With DFT-r2SCAN, we obtain for the (010) surface of Y2GaSe [Cmcm] a γ_surf of 0.53 J/m².

With DFT-r2SCAN, we obtain for a (10-12)-oriented HfZr surface [P-6m2] a γ_surf of 1.99 J/m².

Calculations on Tl4TeCl2 [I-42d] with DFT-HSE06 yield a computed minimum direct band gap of 1.72 eV.

Calculations on PbIn26N27 [F-43m] with r2SCANh yield a V/N of 15.6 Å^3/atom.

Calculations on a (021)-oriented Gd3Pt surface [Pnma] with DFT-r2SCAN yield a γ_surf of 1.01 J/m².

Calculations on vanadomalayaite (CaVSiO5) with DFT-HSE06 yield a formation energy of -2.95 eV atom⁻¹.

Calculations on YAuTe2 [P3m1] with r2SCAN+rVV10 yield a net magnetic moment μ of 0.00 μB/atom.

With HSE06+D3, we obtain for GeS2 [P42/nmc] a computed minimum direct band gap of 2.51 eV, a computed Eg^SOC of 2.35 eV, a D_calc of 3.53 g/cm3 and an energy relative to competing phases of 17 meV per atom. When GeS2 (orthorhombic, Fdd2) is measured, the density is 3.01 g/cm³. When GeS2 (phase not stated) is measured, the band gap is 3.4 eV.

Calculations on Co7Pt6 [R-3m] with DFT-r2SCAN yield a D_calc of 15.48 g/cm3, an energy relative to competing phases of 40 meV per atom, a cohesion energy of 5.26 eV atom⁻¹ and an electronic DOS g(EF) of 0.74 per eV per atom.

With HSEsol, we obtain for Mg7HgCd8Te8Se8 [P1] a net magnetic moment μ of 0.00 μB/atom.

Calculations on a (130)-oriented BaLaCuTe3 surface [Cmcm] with r2SCAN+rVV10 yield a γ_surf of 0.48 J/m².

Calculations on MnAu12Zn3 [P-6m2] with DFT-r2SCAN yield a compression modulus of 145 GPa.

With DFT-r2SCAN, we obtain for NiCuZn2 [P4/mmm] a shear modulus of 45 GPa and a Young's modulus of 122 GPa.

Calculations on Ba3AlSb3 [Cmce] with DD-r2SCANH with spin-orbit coupling yield a computed energy gap of 1.02 eV.

With r2SCAN+rVV10, we obtain for a (100)-oriented rocksalt SrS surface an IP of 4.77 eV.

Calculations on AsPO4 [Pnma] (scheme: MBD-FI, parts: layers) with HSE06 without dispersion (on r2SCAN+D4's structures) yield an exfoliation energy per unit area from dispersion-uncorrected HSE06 of 28.4 meV Å⁻².